Simulation summary

## surface step BH₃* + Cl* → BH₂* + HCl* on an Ir(111) slab carrying 7.8 preadsorbed Cl atoms per nm², 1.03 nm² of surface per periodic cell
rev-vdW-DF2 results
remark: the layer rearranges into a higher form than its reference, and a lower one may exist; the search may have missed a lower arrangement of the layer; further bonds break past the saddle
breaking B-H bond distance at the TS: 1.95 angstrom
hydrogen-chlorine distance in the activated complex (bond being formed): 1.44 angstrom
transition-state imaginary-mode wavenumber with immobile slab atoms, sign dropped: 407 cm⁻¹
net Bader charge on the adsorbate in the activated complex: 0.31 e
ZPVE correction to the forward barrier height: -0.08 eV